First-principles data

When tetragonal HfPt₂Ag (space group No. 123) is calculated with PBEsol, the C13 is 134.2 GPa, the C33 is 352.3 GPa, the C44 is 81.20 GPa, the ħω_p (directional average) is 4.968 eV, the Drude ħω_p (ab-plane component) is 5.573 eV and the c-axis unscreened plasma energy is 3.456 eV.

We ran DD-r²SCANH+SOC on monoclinic Ag₃SiF₇ (space group No. 8) ((100) plane strained biaxially by +3%) and found that its calculated lowest direct bandgap is 5.441 eV.

We ran AM05 on Mg2ZnO3 (space group I4/mmm) (-2.4% uniaxial strain along [110]) and found that its average volume per atom is 9.5 Å³/atom.

We ran M11 on half-Heusler lithium zinc arsenide and found that its calculated lowest direct bandgap is 5.854 eV. In experiments on it, the band gap is 1.5 eV (direct).

When rhombohedral NaZnTeH (space group No. 166) is calculated with optB86b-vdW, the average volume per atom is 21.5 Å³/atom.

We ran r²SCAN+rVV10 on tetragonal Rh₂NiZn₄ (space group No. 139) and found that its average volume per atom is 14.0 Å³/atom.

When orthorhombic SnZn₄Te₅ (space group No. 44) is calculated with HSE06, the calculated energy gap is 1.44 eV.

When monoclinic Li₃H₃P₂ (space group No. 6) is calculated with r²SCAN+D4 (remark: doubtful), the average volume per atom is 14.2 Å³/atom.